Task: estimate the r2SCAN+rVV10 result for polar o-phase (Pca21) HfO$_{2}$ containing uncompensated O vacancies at a site concentration of 3.12% ((111) thin film biaxially strained by -2%, Hf$_{32}$O$_{62}$ simulation cell, single-domain state, x_1 along the long axis, x_3 along P measured from fluorite) (remark: not checked against measurements).
Answer: piezoelectric strain coefficient d$_{33}$,f of a clamped thin film, normal to the film plane -2.41 pm/V

Task: estimate the LAK on r2SCAN geometries result for a Zn atom (bonded to 4 O; 2.35 Å from the defect) at interstitial H (charge -1; as a hydroxyl; nearest metals Zn at 2.3 Å, Zn at 2.3 Å, Zn at 2.4 Å, Zn at 2.5 Å and Zn at 2.7 Å) in amorphous In-Zn mixed oxide with a molar In-to-Zn ratio of 1:3 (remark: such values missed their lab check; a learned potential made the glass; it may ionize in a larger cell; metals trap two of the electrons, and in HSE06 such forms are almost never as stable as charge +1; includes a lasting rearrangement of the glass; the sign means little, as η is near 1).
Answer: C_Q (e²qQ/h) of ⁶⁷Zn -16.3 MHz

Task: estimate the r2SCAN+rVV10 with HSE06 band edges result for $\mathrm{Cl_{i}}$ in arsenic triselenide (As$_{2}$Se$_{3}$) (C2/m) (under the most favourable growth conditions for the dopant, Δμ_Cl = -1.2 eV relative to the elemental phase) (remark: a lower state may be missing; not converged with the cell's size; not checked against measurements).
Answer: formation energy at the VBM for charge state +1 1.57 eV, formation energy at the VBM for charge state -1 2.66 eV and formation energy for E$_{F}$ in the middle of the band gap 2.10 eV

Task: estimate the transition-state theory on r2SCAN+rVV10 result for the reaction Hf(NEtMe)4 → Hf(NEtMe)3* + NEtMe* (Hf(NEtMe)4 = tetrakis(ethylmethylamido)hafnium) at a full inhibitor layer of bis(dimethylamino)dimethylsilane (bound by SiMe2(NMe2)2 → SiC6H17N2* + ½ H2; 1.9 per nm²), less one molecule per cell, on Ru (0001), bare (surface cell area 1.57 nm², p = 10 Pa) (remark: not checked against measurements; an unconfirmed saddle; the product can fall back, so it assumes a further step that takes 1 s; with estimated vibrations).
Answer: log10 of the net rate per site in s⁻¹ at 150 °C, ignoring competing reactions -7.5, log10 of the net rate per site in s⁻¹ at 250 °C, ignoring competing reactions -9.9 and log10 of the net rate per site in s⁻¹ at 350 °C, ignoring competing reactions -11.6

Q: What does PBE0-D3(BJ)//ωB97X-D3(BJ) give for the gas-phase ion-pair formation e⁻ + Ru(EtCp)(CO) → Ru(EtCp)⁻ + CO⁺ + e⁻ (remark: not checked against measurements; a ground state's spin is unsure)?
A: The thermodynamic energy threshold E$_{thr}$ at 0 K is 16.02 eV.

Q: What does HSE06-D3(BJ)//r2SCAN+rVV10 give for the reaction Hf(NMe2)* + F* + Ga(NMe2)3(g) → Hf(NMe2)2* + GaF(NMe2)2(g) at a top Hf atom (originally bonded to already come out onto the surface, 6.3 Å from its site, and has 6 F) on F-covered monoclinic HfO$_{2}$($\bar{1}$11), 18.3 F atoms/nm² (reconstructed surface, 1.31 nm² cell) (remark: not checked against measurements; the surface has many rebuilt forms, and lower ones may exist; the surface is metastable, as it has a lower form)?
A: The reaction energy of ligand uptake is 0.41 eV.

Task: estimate the HSE06 on r2SCAN geometries result for a Zn atom (neighbours O at 1.91, 2.00 and 2.03 Å; nearest metal Zn at 2.90 Å; 2.0 Å from the defect) at an O vacancy (charge +1; the missing O was bonded to 2 Ga and 2 Zn; nearest metals Ga at 1.8 Å, Zn at 2.0 Å, Zn at 2.3 Å, Ga at 2.4 Å and Ga at 3.6 Å) in amorphous InGaZnO4 (cooled at 3 K/ps) (remark: a learned potential made the glass; this form is never the stable one in HSE06).
Answer: atomic s spin population ρ$_{s}$ in the PAW sphere 0.020 electrons, spin-up minus spin-down p occupancy of the atom's PAW sphere 0.030 electrons and d-projected spin population within the atomic PAW sphere 0.016 electrons

Q: What does HSE06 give for $\mathrm{Ta_{Ga}}$ in zinc-blende gallium arsenide?
A: The emission linewidth at 300 K for electron capture by the +1 charge state is 0.19 eV.